First-principles data

Compound; Space group; System; Method; Remark; Result
pristine Ir(111); -; "Cl atom (in Cl2In; bonded to In) of reacted InCl3 (split into Cl2In (on Ir) and Cl (on Ir)), coverage 0.98 per nm²"; RPBE ΔSCF on r2SCAN+rVV10 geometries; "its lab check passed, but had no case like this; other products may be lower; a charge-transfer final state, so the main line may lie higher"; Cl 2p3/2 BE (vs. E_F, one-point calibration to experiment) 197.94 eV
germanium (space group Fd-3m) substitutionally doped with phosphorus to 8.1×10²⁰ atoms/cm³ (1.85 atomic percent); -; periodic array of neutral dopants, at the undoped r2SCAN lattice, no spin-orbit coupling, conduction band edge taken at L; r²SCAN; "not checked against measurements; the Fermi level is uncertain; the sampled k-points may miss some valleys"; E_F − E_C 0.460 eV
lutetium-doped tetragonal Hf0.5Zr0.5O2 (space group P42/nmc) with Lu on 6.25% of its cation sites and compensating vacancies on 1.56% of its O sites; -; clamped to the polar phase's (111) plane at +2% biaxial strain, in its own lowest orientation, one quasi-random Hf15Zr15Lu2O63 cell; r2SCAN+rVV10; the tetragonal cell is distorted, and is tetragonal only on average; "cell volume divided by the number of cation sites 34.01 Å3; mean in-plane stress (tensile positive) 3.4 GPa"
Ba2Pd5Ge4; Cmce; r2SCAN structure, axes c < a < b; r²SCAN; -; v_F (Fermi-surface average) 4.26 ×10⁵ m/s
hydrogenated amorphous carbon (a-C:H) with 36% H (modelled as C96H54); -; one H2 molecule, at one cell's bottleneck, in a ring of 23 C atoms, centred 1.64 Å from the nearest atom of the undisturbed glass, closest contact H to H 1.73 Å, at the transition state; r2SCAN+rVV10; the glass is a bond-switching model; "highest harmonic vibrational wavenumber of the guest in the rigid glass 4450 1/cm; 2nd highest guest harmonic frequency in the frozen-host approximation 860 1/cm; 3rd highest harmonic normal-mode frequency of the gas species with the glass network fixed 640 1/cm; 4th highest harmonic frequency of the guest (host atoms fixed) 440 1/cm; 5th highest harmonic frequency of the guest (host atoms fixed) 400 1/cm"
gas-phase dissociative ionization e⁻ + Ni(CO)2(PMe3) → Ni(CO)2⁺ + PMe3 + 2 e⁻; -; -; B2GP-PLYP-D3(BJ)//ωB97X-D3(BJ); "not checked against measurements; the double hybrid and the other functionals disagree"; 0 K thermochemical limit for the reaction 10.92 eV
gas-phase dissociation Al(allyl)Me2⁺ → AlMe2⁺ + allyl; -; -; ωB97M-V//ωB97X-D3(BJ); not checked against measurements; dissociation energy at 0 K 1.26 eV
Ge-doped antipolar orthorhombic Pbca ZrO2 with 6.25% of the cation sites occupied by Ge; -; clamped to the polar phase's (001) plane at 0% biaxial strain, in its own lowest orientation, one quasi-random Zr30Ge2O64 cell; r2SCAN+rVV10; not checked against measurements; "shortest axis of the pseudocubic unit cell 5.005 Å; second-longest pseudocubic lattice parameter 5.042 Å; longest edge of the pseudocubic cell 5.296 Å"